Simulation summary

We ran r²SCAN+rVV10 on the reaction SiF4(g) → SiF3* + F* (dissociative adsorption) at neighbouring atoms of two dimers in one row (bare Si and bare Si) on H/Si(001)-(2×1), H-covered everywhere but the reaction site (2.36 nm² surface cell) and found that its TS distance between the two Si atoms that become bonded is 2.57 Å, its R(F-Si) in the transition-state geometry, new bond is 2.42 Å, its R(Si-F) in the transition-state geometry, bond broken is 1.66 Å and its lower bound on the size of the imaginary frequency along the reaction coordinate at the TS is 83 cm⁻¹.